Simulation summary

KAlTe₂ (I4/mcm, no. 140) was studied in r2SCAN, where its net moment equals 0.00 μB/atom.
CsMnTe₂ (C2/c, no. 15) was studied in PBE, where its largest atomic moment equals 3.36 μB, its magnetisation equals 0.00 T and its lead of parallel spins over the best other order equals -85.4 meV per magnetic atom.
CuNiO₂ (I4₁/amd, no. 141) was studied in r2SCAN linear response, where its Curie-Weiss temperature by linear response equals -294 K and its mean-field Néel temperature by linear response equals 395 K.
BaHg₂Sn₂ (I4/mmm, no. 139) was studied in r2SCAN, where its energy of formation equals -0.43 eV/atom.
BaAgSeF (Cmme, no. 67) was studied in HSE06, where its volume equals 24.1 Å³/atom.
Within r2SCAN+rVV10, CsCoPdF5 (Imma) is found to have a largest atomic moment of 2.61 μB, a magnetisation of 0.28 T and a lead of parallel spins over the best other order of 9 meV per magnetic atom.
MgOs2O6 (P42/mnm) was studied in r2SCAN, where its net moment equals 0.00 μB/atom.
NaBPO₄F (Cc, no. 9) was studied in HSE06, where its calculated least direct gap equals 7.82 eV.